First-principles data

[r2SCAN+rVV10] Ba3P2 (barium phosphide) [Ia-3], (110) face, top layer P, then 2 Ba, from the bulk band edges: CBM depth below vacuum = 1.9 eV
[r2SCAN with HSE06 band edges] Li8PbO6 (octalithium plumbate) [R-3], Sm substitutional on Pb, in the growth that favours it most (remark: further charges may be stable): defect formation energy E^f for a mid-gap Fermi level = 1.34 eV